Simulation summary

r²SCAN+rVV10 predicts that a neutral Ag vacancy in Ag2CdGeSe4 [I-4] has a change in net spin moment caused by a single vacancy of 0.00 μB.
HSE06 predicts that a neutral oxygen-site vacancy in BeO4Zn3 [No. 121] has a change in net spin moment caused by a single vacancy of 0.00 μB.
r²SCAN+rVV10 predicts that a neutral Se vacancy in Zn4TeSe3 [I-42m] has a change in net spin moment caused by a single vacancy of 0.00 μB.
r2SCAN gives a neutral gallium-site vacancy in CaGa5Pt [No. 123] a change in net spin moment caused by a single vacancy of 0.00 μB.
r²SCANh predicts that a neutral nickel-site vacancy in K2NiP2 [No. 63] has a change in net spin moment caused by a single vacancy of 0.00 μB.
r2SCAN predicts that a neutral carbon-site vacancy in monoclinic C5Nb6 [No. 12] has a change in net spin moment caused by a single vacancy of 0.00 μB.
r2SCAN gives a neutral zirconium-site vacancy in SnTe4Zr [No. 36] a change in net spin moment caused by a single vacancy of 0.00 μB.
r²SCAN+U gives a neutral O vacancy in ZnCo3Fe8O16 [P-4m2] a change in net spin moment caused by a single vacancy of -2 μB.
r2SCAN gives a neutral oxygen-site vacancy in B6CdO18Sr6Zr [No. 148] a change in net spin moment caused by a single vacancy of 0.00 μB.
r2SCAN predicts that a neutral oxygen-site vacancy in Al2O7Si2 [No. 15] has a change in net spin moment caused by a single vacancy of 0.00 μB.
r2SCAN predicts that a neutral aluminum-site vacancy in AlC3Ta4 [No. 194] has a change in net spin moment caused by a single vacancy of 0.00 μB.
r2SCAN gives a neutral cobalt-site vacancy in Al16Co7Zr6 [No. 225] a change in net spin moment caused by a single vacancy of 0.03 μB.
r2SCAN gives a neutral nitrogen-site vacancy in B2La3N3 [No. 10] a change in net spin moment caused by a single vacancy of 0.00 μB.
HSE06 predicts that a neutral oxygen-site vacancy in O7Si2Ti2 [No. 12] has a change in net spin moment caused by a single vacancy of 0.00 μB.
r²SCAN+rVV10 gives a neutral cadmium-site vacancy in ordered Cd0.8Zn0.2Se [No. 160] a change in net spin moment caused by a single vacancy of 0.00 μB.
r2SCAN gives a neutral carbon-site vacancy in C2HfTa [No. 166] a change in net spin moment caused by a single vacancy of 0.00 μB.
r2SCAN gives a neutral oxygen-site vacancy in BiCsO2 [No. 15] a change in net spin moment caused by a single vacancy of 0.00 μB.
r2SCAN gives a neutral Ir vacancy in IrS4 [P21/c] a change in net spin moment caused by a single vacancy of 0.00 μB.
r²SCAN+rVV10 predicts that a neutral selenium-site vacancy in NaCl-type stannous selenide has a change in net spin moment caused by a single vacancy of 0.00 μB.
r2SCAN gives a neutral yttrium-site vacancy in GaSe4Y5 [No. 87] a change in net spin moment caused by a single vacancy of 0.00 μB.
r2SCAN gives a neutral Ga vacancy in Ti3VGa2N2 [P3m1] a change in net spin moment caused by a single vacancy of 0.06 μB.
r2SCAN gives a neutral oxygen-site vacancy in Cu6InO8 [No. 225] a change in net spin moment caused by a single vacancy of -1.33 μB.
r2SCAN predicts that a neutral oxygen-site vacancy in InO4Ru [No. 14] has a change in net spin moment caused by a single vacancy of 1.9 μB.
r2SCAN gives a neutral O vacancy in Cd3SiO5 [P4/nmm] a change in net spin moment caused by a single vacancy of 0.00 μB.